| Compound | Space group | System | Method | Remark | Result | measured |
|---|---|---|---|---|---|---|
| HfTi₅O₆ | P-6 | - | PET-OMat-S (machine-learned potential) | - | volume 11 Å³/atom | - |
| MnNi₂Si | P4/mmm | - | PBEsol | doubtful: the average over energy may be far from the value at the Fermi level itself, and can even change the other way | density of states within about 0.4 eV of the Fermi level 0.676 states/eV per atom | - |
| MnZn₃ | Cmmm | - | PBEsol | not the ground state | density of states within about 0.2 eV of the Fermi level 0.631 states/eV per atom; mean Fermi velocity 3.930 10⁵ m/s; spin polarisation near the Fermi level -44.21 %; largest spin moment on one atom 2.751 μB | MnZn3 (α): ordered moment = 2.5 μB (for Mn, neutron diffraction) |
| PbSnSSe | Pmm2 | - | LDA | - | lowest optical phonon at the zone centre (negative if imaginary) 32.31 cm⁻¹ | - |
| ZrMoSe₄ | - | free-standing 2D crystal, +0.5% uniaxial strain in its plane, at right angles to a shortest lattice vector | GFN1-xTB (tight binding) | - | energy relative to the unstrained cell 0.082 meV/atom; uniaxial stress, positive in tension 0.246 N/m | - |
| HgCd₃S₃Se | P3m1 | - | PBE | - | hole mass (harmonic mean over directions) 0.154 m_e; shear modulus (Hill average) 16.26 GPa; Young's modulus (Hill average) 44.00 GPa; elastic constant C11 73.50 GPa; elastic constant C12 42.20 GPa | - |
| HfNCl | R-3m | - | optB88-vdW | - | mean electron effective mass 0.95 m_e | - |
| SiGe₇ | Pmm2 | - | PET-MAD-S 1.6 (machine-learned potential) | - | volume 23 Å³/atom | - |
| LiZnC₁₂ | P6/mmm | - | PBE | - | volume 13 Å³/atom | - |
| HfTiSi₂ | Cmmm | - | PBE | - | volume 16 Å³/atom | - |
| BaCO₃ | Pnma | - | PBEsol+D3 | - | hole mass (harmonic mean over directions) 2.286 m_e | - |
| CuAl₅S₈ thiospinel | - | - | AM05 | - | formation energy -1.0 eV/atom | - |